Computed values

## free-standing (011) slab of polar orthorhombic (Pca21) HfO2 with 7 cation layers, polar c axis, bare surfaces
one-shot HSE06 on r2SCAN+rVV10 orbitals and geometries results
remark: not checked against measurements; it may have no barrier to the lower form; only metastable; the k-mesh can miss a band edge
ionization potential E_vac − E_VBM at the positively polarized surface: 4.98 eV
ionization potential of the negatively polarized surface: 7.05 eV
electron affinity of the positive polar surface: 1.46 eV
E_vac − E_CBM at the negative polar face: 3.53 eV
theoretical E_gap (counting any surface states): 3.52 eV

## free-standing (001) slab of polar orthorhombic (Pca21) ZrO2 with 6 cation layers, P ∥ c, 1×2 cell, 1 O²⁻ moved (P− face → P+ face) per 53 Å²
r2SCAN+rVV10 results
remark: the same calculation in HSE06 missed its lab check; the k-mesh can miss a band edge
ionisation energy from the bulk band edge (polarisation's positive face): 7.39 eV
bulk-based ionization potential (IP) of the negative polar face: 8.00 eV

## slab model of the monoclinic Hf0.5Zr0.5O2 (-111) surface (P21/c, free-standing, 2 cation layers), cations ordered in alternating Hf and Zr planes, 4 H2O per surface, in-plane cell area 44 Å²
HSE06 on r2SCAN+rVV10 geometries results
remark: this method missed its lab check; some molecules are loosely bound and turn easily; sensitive to the arrangement of H; the k-mesh can miss a band edge
ionization energy from the bulk VBM averaged over both surfaces: 6.15 eV